Crystal; System; Method; Remark; E_des of the etch product [eV]
fluorinated m-ZrO₂(-111), F areal density 18.0 × 10¹⁴ cm⁻²; "reaction Zr* + 4 F* → Zr vacancy + ZrF4(g) at a top Zr atom (originally bonded to 6 F; already out on the surface, 6.4 Å from its lattice site), in a rebuilt form of the surface, 1.33 nm² cell"; r²SCAN+rVV10; "not checked against measurements; the surface has many rebuilt forms, and lower ones may exist; the surface is metastable, as it has a lower form"; 2.53
(01-12) surface of α-AlF₃ at its hexacoordinate site; reaction Al(en)* + 3 F* → Al vacancy + AlF3(en)(g) (en = ethylenediamine) at a top Al atom (originally bonded to 6 F), 1.92 nm² cell; r²SCAN+rVV10; not checked against measurements; 7.57